crystal; case; theory; remark; harmonic wavenumber [cm-1]
α-cristobalite SiO2(101) with 4.9 single silanols per nm²; "band of the bend of OH bonded to La and Si (mixed with the antisymmetric Si-O stretch of O bonded to La and two Si; the highest in wavenumber of 3 such; one mode per cell) at the reacting site after the step La-O-H* + HfCl4 → La-O-HfCl3* + HCl (earlier: LaCp3 binds at O-H and loses Cp as CpH, then H2O replaces the grafted group's Cp with OH, releasing CpH (twice)), 1.6 nm² cell"; rev-vdW-DF2; "such values missed their lab check in r2SCAN+rVV10; the product may have lower forms"; 998